First-principles data

compound  symmetry  system  theory  remark  result
oxygen interstitial close to the amorphous La₂O₃/amorphous SiO₂ interface  -  5.3 Å deep in the a-La₂O₃ layer measured from interface 1, with bonds to 3 La and 1 O when charged +2, and to 4 La when charged -2  HSE06  one site in one model; includes a wider rearrangement of the stack; the defect moves or rebonds away from this site; this method missed its lab check; includes rebonding  configuration coordinate displacement ΔQ for the 0/-2 transition 24.4 amu^½ Å
B_i near the SiO₂/Si₃N₄ interface  -  1.1 Å into the amorphous Si3N4 from interface 2, bonded to 1 N + 2 O at charge +3, bonded to 1 N + 1 O + 1 Si at charge -1  HSE06  one site in one model; includes a wider rearrangement of the stack; its rebonding leaves an atom further out short of a bond; this method missed its lab check; includes rebonding  configuration coordinate displacement ΔQ for the +3/+1 transition 19.9 amu^½ Å
ordered Hf₀.₅Zr₀.₅O₂  Pc  O-site N (N(O)), Hf2Zr2-coordinated O site (⟨d⟩ 2.19 Å), then after e⁻ capture a Hf2Zr2-coordinated O site (⟨d⟩ 2.19 Å), net magnetization 0 μB at charge +5, 1 μB at charge +4, charge +4 in a metastable form  DD-r2SCAN  it has rearranged away from the named sites; one charge is never the lowest (negative U); an unsure charge correction; a lower structure may be missing  configuration coordinate displacement ΔQ for the +5/+4 transition 5.27 amu^½ Å; max. atomic displacement, +5/+4 0.31 Å
zinc-blende GaAs  -  Ga-site Cu (Cu(Ga)), total magnetization (μB): 2 for q = 0, 1 for q = -1  HSE06  -  configuration coordinate displacement ΔQ for the 0/-1 transition 1.78 amu^½ Å; max. atomic displacement, 0/-1 0.07 Å